Computed values

low quartz (SiO₂), complex formed by a substitutional Hf impurity at the Si site and a substitutional S impurity at the O site, charge 0, atom: Hf with 3 O at 1.92 Å and 1 S at 2.37 Å, part of the defect by PBEsol ΔSCF on r²SCAN geometries (remark: such values missed their lab check, which had only other elements; the frozen core may make Hf's shifts 10 to 20% too large) => core-level Hf 4f binding-energy shift (relative to Hf on Si's site at charge 0) -0.18 eV
zinc-blende GaP, complex formed by a substitutional O impurity at the P site and a substitutional Te impurity at the P site, charge +1, spin 1/2, about C1 symmetry, nucleus: Ga with 1 O at 1.95 Å, 2 P at 2.34 to 2.37 Å and 1 Te at 2.67 Å, 3.76 Å from the atom with the most spin by PBEsol on HSE06 geometries (remark: this charge is never the stable one) => net spin on the atom (in its Voronoi cell) 0.043 electrons
anatase TiO₂/ZrO₂ (100) superlattice, 2 and 2 cation planes in turn, stress-free, space group P2/c, the ideal anatase cell's axes, single domain at 0 K and fixed strain by r²SCAN+rVV10 with PBEsol's Born charges and ε∞ (remark: this method missed its lab check) => lowest principal static permittivity 21.3, middle principal static permittivity 27.3, highest principal static permittivity 61.3
monoclinic ZrO₂ in No. 14, complex formed by a substitutional Cl impurity at the O site and a substitutional Sc impurity at the Zr site, charge -1, spin 1/2, on the O site with 3 Zr at a mean 2.09 Å, about C1 symmetry, nucleus: O with 4 Zr at 2.11 to 2.30 Å, 2.11 Å from the atom with the most spin by PBEsol on HSE06 geometries => isotropic ¹⁷O hyperfine coupling a 2.19 MHz, axial ¹⁷O hyperfine coupling b (A∥ = a + 2b) -5.64 MHz, quadrupole coupling eQVzz/h of ¹⁷O -0.32 MHz, net spin on the atom (in its Voronoi cell) 0.065 electrons